Computed values

[dielectric-dependent r2SCAN hybrid on r2SCAN geometries] SiC (F-43m), substitutional V on the Si site at a perfect screw dislocation, Burgers vector 1/2⟨110⟩, line along ⟨110⟩, core structure: glide set, reconstructed with a double period, one defect per 12.3 Å of line (remark: the same calculation in r2SCAN missed its lab check in Si): defect–dislocation interaction energy at EF = Eg/2 above the VBM, attraction counted as positive, charge 0 at the core and +1 in bulk = 1.18 eV